Calculations on orthorhombic Nb₄ZrB₆ (niobium zirconium boride) in Cmmm (keeping the Nb₄VB₆ lattice) with DFT-r2SCAN yield a density of electronic states g(E) within roughly 0.4 eV on either side of the Fermi level of 0.184 states/eV per atom.
Calculations on orthorhombic Hf₂ZrVN₄ (hafnium zirconium vanadium nitride) in Pmmm (keeping the Hf₂ZrTiN₄ lattice) with r²SCAN+rVV10 yield a theoretical E_gap of 0.00 eV.
With DFT (LDA), we obtain for orthorhombic Cd₂GeO₄ (cadmium orthogermanate) in Pbam an electron band mass of 0.14 m_0. In experiments on Cd2GeO4 (amorphous), the electron mass is 0.33 m_e.
Calculations on monoclinic SeOCl₂ in P2₁/m with r²SCAN+rVV10 yield a photon energy at which the absorption coefficient reaches 10 μm⁻¹ of 3.638 eV, an optical reflectance for 589 nm light of 13.33 %, a refractive index at 589 nm of 2.150, an extinction coefficient at 589 nm of 0.000, a refractive index at 193 nm of 1.303 and an extinction coefficient at 193 nm of 0.467.
With WC, we obtain for orthorhombic Zn₂SnGeN₄ in Pmn2₁ an electron band mass of 0.12 m_0.
With TASK, we obtain for NiGe in P63/mmc a density of electronic states g(E) within roughly 0.2 eV on either side of the Fermi level of 0.438 states/eV per atom and a mean Fermi speed of 7.354 10⁵ m/s.
With MACE-MPA-0 (machine-learned potential), we obtain for cubic intermetallic VRe₂ in Fd-3m an average volume per atom of 15.9 Å³ per atom.
With DFT-r2SCAN, we obtain for Zn5S3Se2 in Cm an average volume per atom of 20.8 Å³ per atom.
Calculations on GaAlSbAs in Pmm2 with HSEsol yield a theoretical E_gap of 0.73 eV.
With PET-MAD-S 1.6 (machine-learned potential), we obtain for orthorhombic CSi₄ in Imm2 (under biaxial strain of +1.5% in the (001) plane) an average volume per atom of 15.8 Å³ per atom.
Calculations on tetragonal Ca₄Sb₂S in I-42d (ε_biax = +1% in the (001) plane, all other strains zero) with DFT-r2SCAN yield an E(ε) − E(0) of 1.758 meV atom⁻¹ and a ⟨σ∥⟩ (tension positive) of 1.039 GPa.
With DFT-PBEsol, we obtain for trigonal HgCuSSe in P3m1 a theoretical E_gap of 0.00 eV.
With PET-MAD-S 1.6+D3(BJ) (machine-learned potential), we obtain for rhombohedral ordered Cd₀.₂₅Hg₀.₇₅Se in R3m an average volume per atom of 29.0 Å³ per atom.
Calculations on orthorhombic ErSeI in Pmmn (under biaxial strain of -0.5% in the (001) plane) with HSE06+D3(BJ) (remark: not the ground state) yield a largest local spin magnetic moment μ_spin of 2.999 Bohr magnetons.
With DFT-r2SCAN, we obtain for monoclinic Ag₃HfBr₇ (silver hafnium bromide) in Cm (remark: doubtful: it includes the strain energy of another functional's geometry) a formation energy from the elements of -1.04 eV per atom.
With MACE-MPA-0 (machine-learned potential), we obtain for tetragonal intermetallic LaAu₂Cu₂ in I4/mmm a formation energy from the elements of -0.38 eV per atom.